When orthorhombic Y3BO3N2 (Pmmm) is calculated with r²SCAN, the bulk modulus is 120 GPa.